Calculations on In5AlAs4Sb2 (Pmm2) with PET-OMat-S (machine-learned potential) yield a G<sub>Hill</sub> of 24.24 GPa, a Hill Young's modulus E<sub>H</sub> of 61.90 GPa, a polycrystalline Poisson's ratio ν (Hill average) of 0.277, a Vickers hardness (empirical model) of 3.660 GPa, a v<sub>L</sub> (polycrystal) of 3.906 km s⁻¹ and a transverse sound velocity v<sub>t</sub> of the polycrystalline aggregate of 2.169 km s⁻¹.
Calculations on CdTaNi2 (P4/mmm) with SevenNet-l3i5 (machine-learned potential) yield a G<sub>Hill</sub> of 23.00 GPa, a Hill Young's modulus E<sub>H</sub> of 64.89 GPa, a C<sub>11</sub> of 149.3 GPa, a C<sub>12</sub> of 140.3 GPa, a C<sub>13</sub> of 92.10 GPa and a C<sub>33</sub> of 154.1 GPa.
Calculations on GaAl<sub>3</sub>Fe<sub>2</sub> (C2) (lattice fixed to that of Ru<sub>2</sub>Al<sub>3</sub>Ga) with r²SCAN yield a G<sub>Hill</sub> of 71.01 GPa, a Hill Young's modulus E<sub>H</sub> of 174.3 GPa, a polycrystalline Poisson's ratio ν (Hill average) of 0.227, a v<sub>L</sub> (polycrystal) of 6.173 km s⁻¹ and a transverse sound velocity v<sub>t</sub> of the polycrystalline aggregate of 3.669 km s⁻¹.
With r²SCAN, we obtain for AlTlMgTe<sub>4</sub> (I-4) (lattice fixed to that of MgInAlTe<sub>4</sub>) a G<sub>Hill</sub> of 14.83 GPa, a Hill Young's modulus E<sub>H</sub> of 37.70 GPa, a C<sub>11</sub> of 39.57 GPa, a C<sub>12</sub> of 21.42 GPa and a C<sub>13</sub> of 21.49 GPa.
With GGA-PBEsol, we obtain for InSc<sub>2</sub>YN<sub>4</sub> (Pmmm) a G<sub>Hill</sub> of 118.1 GPa, a Hill Young's modulus E<sub>H</sub> of 293.7 GPa, a polycrystalline Poisson's ratio ν (Hill average) of 0.243, a v<sub>L</sub> (polycrystal) of 7.706 km s⁻¹ and a transverse sound velocity v<sub>t</sub> of the polycrystalline aggregate of 4.487 km s⁻¹.
Calculations on C<sub>6</sub>H<sub>8</sub>Al<sub>2</sub>O<sub>4</sub> (P-1) with rVV10 yield a G<sub>Hill</sub> of 9.94 GPa, a Hill Young's modulus E<sub>H</sub> of 26.20 GPa and a polycrystalline Poisson's ratio ν (Hill average) of 0.317.
With MACE-MPA-0 (machine-learned potential), we obtain for GaSc<sub>4</sub>N<sub>5</sub> (I4/m) a G<sub>Hill</sub> of 131.7 GPa, a Hill Young's modulus E<sub>H</sub> of 322.6 GPa, a C<sub>11</sub> of 355.7 GPa, a C<sub>12</sub> of 118.9 GPa, a C<sub>13</sub> of 114.3 GPa and a C<sub>33</sub> of 353.6 GPa.
With PET-OMAD-S (machine-learned potential), we obtain for HfZrTaNbSn2 (Aem2) a G<sub>Hill</sub> of 34.01 GPa, a Hill Young's modulus E<sub>H</sub> of 93.72 GPa, a highest Γ-point phonon frequency of the simulation cell of 239.7 cm-1, a configurational energy (C2 ordering taken as zero) of 0.537 meV per atom, a polycrystalline Poisson's ratio ν (Hill average) of 0.378 and a v<sub>L</sub> (polycrystal) of 4.058 km s⁻¹.
Calculations on BiPbAu<sub>6</sub> (Pmm2) with PET-MAD-S 1.6 (machine-learned potential) (remark: doubtful: it relaxed to a cell whose proportions differ from the given one's by over 8%) yield a G<sub>Hill</sub> of 13.48 GPa, a Hill Young's modulus E<sub>H</sub> of 38.44 GPa, a polycrystalline Poisson's ratio ν (Hill average) of 0.426, a v<sub>L</sub> (polycrystal) of 2.595 km s⁻¹, a transverse sound velocity v<sub>t</sub> of the polycrystalline aggregate of 0.932 km s⁻¹ and an elastic-constant Debye temperature T<sub>D</sub> of 113.6 K.
Calculations on Pb<sub>2</sub>Hg<sub>3</sub>CdSi<sub>2</sub>P<sub>8</sub> (C2) with PET-OMAD-S (machine-learned potential) yield a G<sub>Hill</sub> of 26.40 GPa, a Hill Young's modulus E<sub>H</sub> of 69.83 GPa, a polycrystalline Poisson's ratio ν (Hill average) of 0.322, a v<sub>L</sub> (polycrystal) of 3.995 km s⁻¹, a transverse sound velocity v<sub>t</sub> of the polycrystalline aggregate of 2.046 km s⁻¹ and an elastic-constant Debye temperature T<sub>D</sub> of 238.0 K.
With PET-OMat-S (machine-learned potential), we obtain for SnSi<sub>8</sub>C (R3m) a G<sub>Hill</sub> of 38.91 GPa, a Hill Young's modulus E<sub>H</sub> of 100.6 GPa, a C<sub>11</sub> of 126.8 GPa, a C<sub>12</sub> of 44.81 GPa, a C<sub>13</sub> of 53.64 GPa and a C<sub>33</sub> of 183.4 GPa.
With MACE-MPA-0 (machine-learned potential), we obtain for HfZr2Co9 (R-3m) a G<sub>Hill</sub> of 58.49 GPa, a Hill Young's modulus E<sub>H</sub> of 158.2 GPa, a C<sub>11</sub> of 260.0 GPa, a C<sub>12</sub> of 150.9 GPa, a C<sub>13</sub> of 124.2 GPa and a C<sub>33</sub> of 286.1 GPa.
Calculations on GaInF<sub>6</sub> (R-3) with GGA-PBEsol yield a G<sub>Hill</sub> of 30.37 GPa, a Hill Young's modulus E<sub>H</sub> of 66.80 GPa, a C<sub>11</sub> of 58.46 GPa, a C<sub>12</sub> of -11.78 GPa and a C<sub>13</sub> of 27.22 GPa.
Calculations on ScAgSiSe<sub>4</sub> (I-4) with PET-OMAD-S (machine-learned potential) yield a G<sub>Hill</sub> of 10.44 GPa, a Hill Young's modulus E<sub>H</sub> of 28.47 GPa, a C<sub>11</sub> of 45.53 GPa, a C<sub>12</sub> of 34.90 GPa, a C<sub>13</sub> of 27.30 GPa and a C<sub>33</sub> of 43.57 GPa.
Calculations on CdHgZn2Te4 (Pm) with Stillinger-Weber (force field) yield a G<sub>Hill</sub> of 18.81 GPa, a Hill Young's modulus E<sub>H</sub> of 49.88 GPa, a polycrystalline Poisson's ratio ν (Hill average) of 0.326, a v<sub>L</sub> (polycrystal) of 3.378 km s⁻¹, a transverse sound velocity v<sub>t</sub> of the polycrystalline aggregate of 1.715 km s⁻¹ and an elastic-constant Debye temperature T<sub>D</sub> of 182.2 K.
Calculations on COSe (R3m) with rVV10 yield a G<sub>Hill</sub> of 4.89 GPa, a Hill Young's modulus E<sub>H</sub> of 12.46 GPa, a C<sub>11</sub> of 13.07 GPa, a C<sub>12</sub> of 5.71 GPa and a C<sub>13</sub> of 2.37 GPa.